Simulation summary

| crystal | functional | remark | result |
|---|---|---|---|
| amorphous Si81Al12Zr7 oxynitride with 66% N | r2SCAN+rVV10 | a learned potential made the glass | phonon heat capacity C<sub>v</sub>(100 K) in the harmonic approximation 0.179 kJ/(kg K); phonon heat capacity C<sub>v</sub>(150 K) in the harmonic approximation 0.323 kJ/(kg K); phonon heat capacity C<sub>v</sub>(200 K) in the harmonic approximation 0.453 kJ/(kg K); phonon heat capacity C<sub>v</sub>(250 K) in the harmonic approximation 0.566 kJ/(kg K); phonon heat capacity C<sub>v</sub>(300 K) in the harmonic approximation 0.661 kJ/(kg K); phonon heat capacity C<sub>v</sub>(400 K) in the harmonic approximation 0.803 kJ/(kg K) |
| amorphous zirconium titanium oxide (Zr<sub>0.55</sub>Ti<sub>0.45</sub>O<sub>2</sub>) | r2SCAN+rVV10 | a learned potential made the glass | phonon heat capacity C<sub>v</sub>(100 K) in the harmonic approximation 0.194 kJ/(kg K); phonon heat capacity C<sub>v</sub>(150 K) in the harmonic approximation 0.314 kJ/(kg K); phonon heat capacity C<sub>v</sub>(200 K) in the harmonic approximation 0.410 kJ/(kg K); phonon heat capacity C<sub>v</sub>(250 K) in the harmonic approximation 0.482 kJ/(kg K); phonon heat capacity C<sub>v</sub>(300 K) in the harmonic approximation 0.534 kJ/(kg K); phonon heat capacity C<sub>v</sub>(400 K) in the harmonic approximation 0.601 kJ/(kg K) |
| amorphous La63Nb37 oxide | r2SCAN+rVV10 | a learned potential made the glass | phonon heat capacity C<sub>v</sub>(500 K) in the harmonic approximation 0.431 kJ/(kg K); phonon heat capacity C<sub>v</sub>(600 K) in the harmonic approximation 0.442 kJ/(kg K) |
| a-Ag–Sb–Te–S (11 at.% Ag, 33 at.% Sb, 17 at.% Te and 39 at.% S) | r2SCAN+rVV10 | a learned potential made the glass | phonon heat capacity C<sub>v</sub>(500 K) in the harmonic approximation 0.284 kJ/(kg K); phonon heat capacity C<sub>v</sub>(600 K) in the harmonic approximation 0.285 kJ/(kg K) |
| amorphous tantalum tellurium oxide (Ta/(Ta+Te) = 0.45) | r2SCAN+rVV10 | a learned potential made the glass | phonon heat capacity C<sub>v</sub>(100 K) in the harmonic approximation 0.152 kJ/(kg K); phonon heat capacity C<sub>v</sub>(150 K) in the harmonic approximation 0.215 kJ/(kg K); phonon heat capacity C<sub>v</sub>(200 K) in the harmonic approximation 0.263 kJ/(kg K); phonon heat capacity C<sub>v</sub>(250 K) in the harmonic approximation 0.299 kJ/(kg K); phonon heat capacity C<sub>v</sub>(300 K) in the harmonic approximation 0.326 kJ/(kg K); phonon heat capacity C<sub>v</sub>(400 K) in the harmonic approximation 0.362 kJ/(kg K) |
| amorphous W76La24 | r2SCAN | a learned potential made the glass; the alloy has partly unmixed | phonon heat capacity C<sub>v</sub>(500 K) in the harmonic approximation 0.143 kJ/(kg K); phonon heat capacity C<sub>v</sub>(600 K) in the harmonic approximation 0.143 kJ/(kg K) |
| amorphous aluminum silicon barium oxide (Si/(Al+Si+Ba) = 0.22, Ba/(Al+Si+Ba) = 0.06) | r2SCAN+rVV10 | a learned potential made the glass | phonon heat capacity C<sub>v</sub>(500 K) in the harmonic approximation 0.895 kJ/(kg K); phonon heat capacity C<sub>v</sub>(600 K) in the harmonic approximation 0.945 kJ/(kg K) |
| amorphous tantalum gallium barium oxide (Ga/(Ta+Ga+Ba) = 0.19, Ba/(Ta+Ga+Ba) = 0.14) | r2SCAN+rVV10 | a learned potential made the glass | phonon heat capacity C<sub>v</sub>(500 K) in the harmonic approximation 0.365 kJ/(kg K); phonon heat capacity C<sub>v</sub>(600 K) in the harmonic approximation 0.378 kJ/(kg K) |
| amorphous hafnium titanium lanthanum oxide (Ti/(Hf+Ti+La) = 0.23, La/(Hf+Ti+La) = 0.2) | r2SCAN+rVV10 | a learned potential made the glass | phonon heat capacity C<sub>v</sub>(500 K) in the harmonic approximation 0.379 kJ/(kg K); phonon heat capacity C<sub>v</sub>(600 K) in the harmonic approximation 0.391 kJ/(kg K) |
| a-Ge–Sb–Te–S (35 at.% Ge, 21 at.% Sb, 13 at.% Te and 31 at.% S) | r2SCAN+rVV10 | a learned potential made the glass | phonon heat capacity C<sub>v</sub>(500 K) in the harmonic approximation 0.314 kJ/(kg K); phonon heat capacity C<sub>v</sub>(600 K) in the harmonic approximation 0.316 kJ/(kg K) |
| amorphous Sn67Si25W8 oxide | r2SCAN+rVV10 | a learned potential made the glass | phonon heat capacity C<sub>v</sub>(500 K) in the harmonic approximation 0.491 kJ/(kg K); phonon heat capacity C<sub>v</sub>(600 K) in the harmonic approximation 0.512 kJ/(kg K) |
| a-HfLaSiON (27.4 at.% Hf, 9 at.% La, 2.7 at.% Si, 34.7 at.% O and 26.1 at.% N) | r2SCAN+rVV10 | a learned potential made the glass | phonon heat capacity C<sub>v</sub>(100 K) in the harmonic approximation 0.122 kJ/(kg K); phonon heat capacity C<sub>v</sub>(150 K) in the harmonic approximation 0.173 kJ/(kg K); phonon heat capacity C<sub>v</sub>(200 K) in the harmonic approximation 0.214 kJ/(kg K); phonon heat capacity C<sub>v</sub>(250 K) in the harmonic approximation 0.244 kJ/(kg K); phonon heat capacity C<sub>v</sub>(300 K) in the harmonic approximation 0.266 kJ/(kg K); phonon heat capacity C<sub>v</sub>(400 K) in the harmonic approximation 0.295 kJ/(kg K) |